DFT results

At the PBEsol level, MgZn2CdO4 (space group Pm, monoclinic) (remark: doubtful) shows a ⟨ε∞⟩ of 5.275 and a long-wavelength index of refraction (isotropic average) of 2.297.
At the PBE level, Pb3Zr2TiO9 (space group P3m1, trigonal) shows a ⟨ε∞⟩ of 6.415, a long-wavelength index of refraction (isotropic average) of 2.533 and an optical birefringence (extraordinary minus ordinary) of -0.103.
At the r2SCAN level, Ag4Br3Cl (space group Pm-3m) shows a ⟨ε∞⟩ of 5.042, a long-wavelength index of refraction (isotropic average) of 2.245 and an optical birefringence (extraordinary minus ordinary) of 0.000.
According to PBE, Sc2InAlN4 (space group Pmmm) (remark: doubtful) has a ⟨ε∞⟩ of 9.981.
At the PBE level, cubic scandium fluoride shows a ⟨ε∞⟩ of 2.230, a long-wavelength index of refraction (isotropic average) of 1.493 and an optical birefringence (extraordinary minus ordinary) of 0.000. In the lab, it shows a refractive index of 1.401 (at 589 nm, only one index listed).
According to PBE, Rb4PdPtC4 (space group C2/m, monoclinic) has a ⟨ε∞⟩ of 5.705 and a long-wavelength index of refraction (isotropic average) of 2.389.
According to PBEsol, Be4Te3Se (space group P-43m) has a ⟨ε∞⟩ of 7.314, a long-wavelength index of refraction (isotropic average) of 2.704 and an optical birefringence (extraordinary minus ordinary) of 0.000.
At the r2SCAN+D3(BJ)-ATM level, InGa3AlBP6 (space group P1, triclinic) shows a ⟨ε∞⟩ of 9.491 and a long-wavelength index of refraction (isotropic average) of 3.081.